monoclinic SnZrBr₆ (C2/m), two-dimensional crystal, 1-layer slab; HSE06+D3; theoretical minimum direct energy gap: 2.735 eV; hole effective mass (harmonic mean over directions): 0.286 m0
cubic La₂NiGa₆(111) slab (Fm3̄m), thickness t = 10.2 Å; PBEsol+DMFT; largest screened d-shell local moment in the paramagnetic phase: 0.058 μB; max. d-shell μ_inst: 0.994 μB; quasiparticle mass renormalization: 1.054
Y6SiTe3S2 (C2/m), (010) surface, 12.2 Å film; r2SCAN meta-GGA; mean nearest-neighbour (NN) spacing: 2.832 Å; slab thickness between the outermost nuclei: 10.85 Å; shortest interatomic contact: 2.702 Å
Ga8Te3Se4S (P1), Br substituting for Te (site 1 of 3), 1 in 6; r2SCAN-L (remark: doubtful: it includes the strain energy of another functional's geometry); energy of substitution: 0.53 eV
tetragonal Mg₂Cd₂ZnTe₅ (I4̄m2); r2SCAN-L; theoretical max. energy gap near EF: 1.671 eV; theoretical HOMO-LUMO gap: 1.671 eV
monoclinic HfGeO₄ (hafnium germanate) (C2/c), neutral O self-interstitial, 24-atom cell, μi = μi(pure element); MACE-MPA-0+D3(BJ) (machine-learned potential); formation energy: 2.51 eV
tetragonal ThOsSi₃ (I4mm), substitutional Ge on the Si site (5-fold site), Ge doping level: 16.7%; r2SCAN+SOC; electronic density of states near the Fermi level (within about 0.4 eV): 0.331 states/eV per atom
tetragonal KCuFCl₂ (I4/mcm); r2SCAN meta-GGA; a-axis lattice constant: 7.147 Å; unit-cell parameter c: 7.761 Å; density ρ: 3.226 g/cm3; mean nearest-neighbour (NN) spacing: 2.316 Å; shortest interatomic contact: 1.940 Å
Nb4Co5NiAl2 (Amm2); r2SCAN meta-GGA; electronic density of states near the Fermi level (within about 0.4 eV): 1.156 states/eV per atom; Hill-averaged shear modulus GH: 90.01 GPa; Young's modulus (Voigt–Reuss–Hill average): 237.4 GPa; Hill-averaged Poisson ratio: 0.319; longitudinal acoustic velocity (polycrystalline average): 6.406 km/s; vt (polycrystal): 3.302 km/s
triclinic Sn₂Ge₆SeTe₇ (P1); vdW-DF-cx; theoretical max. energy gap near EF: 0.364 eV; theoretical HOMO-LUMO gap: 0.364 eV
TaV2Ga (P4/mmm), Si substituting for Ga, 1 in 8; HSE06 hybrid DFT; electronic density of states near the Fermi level (within about 0.4 eV): 0.591 states/eV per atom
IrRh2Ni2Al5 (P4/mmm), (110) surface, 6.2 Å film; r2SCAN meta-GGA; mean nearest-neighbour (NN) spacing: 2.493 Å; slab thickness between the outermost nuclei: 4.398 Å; shortest interatomic contact: 2.397 Å